| Compound | Symmetry | Method | Result |
|---|---|---|---|
| TbZn2PN4 | I-42m | r2SCAN meta-GGA | ⟨q_Bader⟩(Tb) 2.03 e; ⟨q_Bader⟩(Zn) 1.07 e; ⟨q_Bader⟩(P) 3.54 e; ⟨q_Bader⟩(N) -1.93 e |
| orthorhombic MnVO3 | Cmcm, No. 63 | r2SCAN+U | ⟨q_Bader⟩(Mn) 1.57 e; ⟨q_Bader⟩(V) 2.12 e; ⟨q_Bader⟩(O) -1.23 e |
| Nb6PtSb | Pm-3 | r2SCAN meta-GGA | ⟨q_Bader⟩(Nb) 0.53 e; ⟨q_Bader⟩(Pt) -1.99 e; ⟨q_Bader⟩(Sb) -1.20 e |
| monoclinic Zr3Bi | P21/m, No. 11 | r2SCAN meta-GGA | ⟨q_Bader⟩(Zr) 0.46 e; ⟨q_Bader⟩(Bi) -1.39 e |
| rhombohedral SrCu4Sb2 | R-3m, No. 166 | r2SCAN meta-GGA | ⟨q_Bader⟩(Sr) 1.36 e; ⟨q_Bader⟩(Cu) 0.01 e; ⟨q_Bader⟩(Sb) -0.71 e |
| monoclinic ZnCoP2O7 | P21/c, No. 14 | r2SCAN+U | ⟨q_Bader⟩(Zn) 1.46 e; ⟨q_Bader⟩(Co) 1.51 e; ⟨q_Bader⟩(P) 3.89 e; ⟨q_Bader⟩(O) -1.54 e |
| tetragonal CaRuGe3 | I4mm, No. 107 | r2SCAN meta-GGA | ⟨q_Bader⟩(Ca) 1.42 e; ⟨q_Bader⟩(Ru) -0.79 e; ⟨q_Bader⟩(Ge) -0.21 e |
| orthorhombic ErRhB4 | Pbam, No. 55 | r2SCAN meta-GGA | ⟨q_Bader⟩(Er) 1.76 e; ⟨q_Bader⟩(Rh) -0.15 e; ⟨q_Bader⟩(B) -0.40 e |
| tetragonal Sc2Cu4As5 | I4/mmm, No. 139 | r2SCAN meta-GGA | ⟨q_Bader⟩(Sc) 1.63 e; ⟨q_Bader⟩(Cu) 0.19 e; ⟨q_Bader⟩(As) -0.80 e |
| Pt2GeSi2 | P21/m | r2SCAN meta-GGA | ⟨q_Bader⟩(Pt) -1.30 e; ⟨q_Bader⟩(Ge) 0.59 e; ⟨q_Bader⟩(Si) 1.00 e |
| cubic Sm3Ga | Pm-3m, No. 221 | r2SCAN meta-GGA | ⟨q_Bader⟩(Sm) 0.62 e; ⟨q_Bader⟩(Ga) -1.85 e |
| BaCa2Zn2 | Cmmm | r2SCAN meta-GGA | ⟨q_Bader⟩(Ba) 0.72 e; ⟨q_Bader⟩(Ca) 0.96 e; ⟨q_Bader⟩(Zn) -1.31 e |
| cubic La4AlGe | F-43m, No. 216 | r2SCAN meta-GGA | ⟨q_Bader⟩(La) 0.79 e; ⟨q_Bader⟩(Al) -1.22 e; ⟨q_Bader⟩(Ge) -1.90 e |
| monoclinic K3Pu2SbTe6 | C2/m, No. 12 | r2SCAN+rVV10 | ⟨q_Bader⟩(K) 0.79 e; ⟨q_Bader⟩(Pu) 1.62 e; ⟨q_Bader⟩(Sb) 0.77 e; ⟨q_Bader⟩(Te) -1.06 e |
| hexagonal ordered LaPdSb0.5P0.5 | P-6m2, No. 187 | r2SCAN meta-GGA | ⟨q_Bader⟩(La) 1.65 e; ⟨q_Bader⟩(Pd) -0.73 e; ⟨q_Bader⟩(Sb) -0.70 e; ⟨q_Bader⟩(P) -1.14 e |
| monoclinic FePd8Ga2 | C2/m, No. 12 | r2SCAN meta-GGA | ⟨q_Bader⟩(Fe) 0.82 e; ⟨q_Bader⟩(Pd) -0.28 e; ⟨q_Bader⟩(Ga) 0.71 e |